| Compound | Symmetry | Method | Remark | Result | observed |
|---|---|---|---|---|---|
| SrPdO2 | P4/mmm | DFT-HSE06 | - | calculated minimum direct energy gap 1.74 eV | - |
| LiAlO₂ | I4₁/amd | DFT-HSE06 | - | calculated minimum direct energy gap 8.33 eV | - |
| AgCdSb₂O₇ | Imma | DFT-r2SCAN | - | calculated minimum direct energy gap 0.72 eV | - |
| beta-CdIn₂Se₄ | I4̄ | DFT-HSE06 | - | calculated minimum direct energy gap 1.85 eV | smallest direct gap = 1.49 eV (β, absorption edge) |
| K₂LiP | P6₃/mmc | DFT-HSE06 | - | calculated minimum direct energy gap 1.36 eV | - |
| ordered GaSe₀.₅S₀.₅ | P3̄m1 | DFT-HSE06 | - | calculated minimum direct energy gap 2.28 eV | - |
| Tm₂SiO₅ | P2₁/c | B3LYP | 4f levels left out | calculated minimum direct energy gap 6.93 eV | - |
| RbLaBe₄N₄ | P4/nbm | DFT-HSE06 | - | calculated minimum direct energy gap 2.88 eV | - |
| monoclinic K₂TeCl₆ | - | DFT-HSE06 | - | calculated minimum direct energy gap 3.63 eV | - |
| RbNa₃Th₂P₄ | P3̄m1 | DFT-HSE06 | - | calculated minimum direct energy gap 1.74 eV | - |
| KGeI₃ | R3c | DFT-HSE06 | - | calculated minimum direct energy gap 1.82 eV | - |
| Ba₂P₇I | P2₁/m | DFT-HSE06 | - | calculated minimum direct energy gap 1.92 eV | - |
| Cd2Ga2S5 | C2 | HSE06+D3 | - | calculated minimum direct energy gap 2.97 eV; D_calc 4.31 g/cm^3; formation energy ΔEcp relative to the most competing phases 20 meV/atom | - |
| PbSb2O6-type SrSb₂O₆ | - | DFT-HSE06 | - | calculated minimum direct energy gap 5.06 eV | - |
| LuSbO₄ | P2/c | DFT-HSE06 | - | calculated minimum direct energy gap 4.43 eV | - |
| GaTeCl | P3m1 | DFT-HSE06 | - | calculated minimum direct energy gap 2.77 eV | - |
| TlVO₃ | Pbcm | DFT-PBEsol | - | calculated minimum direct energy gap 2.79 eV | - |
| CsAlSe₂ | C2/c | DFT-r2SCAN | - | calculated minimum direct energy gap 3.43 eV | - |
| alpha-In(IO₃)₃ | - | HSE06+D3 | - | calculated minimum direct energy gap 5.08 eV; D_calc 5.23 g/cm^3; formation energy ΔEcp relative to the most competing phases 12 meV/atom | - |
| ZrNF | Pmmn | r2SCAN+D4 | - | calculated minimum direct energy gap 2.50 eV | - |
| cubic elpasolite Cs₂KYF₆ | - | DFT-HSE06 | - | calculated minimum direct energy gap 8.76 eV | - |
| MoO₂Cl₂ | Fmm2 | DFT-HSE06 | - | calculated minimum direct energy gap 3.54 eV | - |
| Cs2Ag2IBr3 | P-4m2 | r2SCAN+rVV10 | - | calculated minimum direct energy gap 2.46 eV | - |
| ordered In₀.₅Al₀.₅I₂ | I4̄2m | HSE06+D3 | - | calculated minimum direct energy gap 3.40 eV; D_calc 4.40 g/cm^3; formation energy ΔEcp relative to the most competing phases 18 meV/atom | - |